Q: What does PBE+D3(BJ) give for an atomically thin sheet of BeSiCS (parallel-stacked bilayer, S on top of Be) (remark: doubtful)?
A: The EA is 4.73 eV.

Task: estimate the r2SCAN+D3(BJ) result for a sheet of Bi2S3 (two layers, parallel, S over a deeper S).
Answer: EA 5.23 eV

Q: What does rev-vdW-DF2 give for a sheet of WSe2 (two layers, turned 180°, Se over a hollow)?
A: The EA is 3.84 eV.

Task: estimate the r2SCAN+rVV10 result for an atomically thin sheet of Bi2Te2S (parallel-stacked bilayer, Te on top of S).
Answer: EA 4.56 eV

Q: What does HSE06 give for an atomically thin sheet of BiSbSeTe2 (remark: doubtful)?
A: The EA is 4.21 eV.

Task: estimate the PBE+D3 result for an atomically thin sheet of Bi2SeTe2 (bilayer, 180° twist, Te on top of Se) (remark: doubtful).
Answer: EA 4.49 eV

Task: estimate the r2SCAN+rVV10 result for a sheet of WSeTe (two layers, turned 180°, Se over a hollow) (remark: doubtful).
Answer: EA 3.38 eV

Q: What does PBE+D3(BJ) give for an atomically thin sheet of WS2 (two monolayers stacked with a 180° twist, sulfur above sulfur)?
A: The EA is 3.81 eV.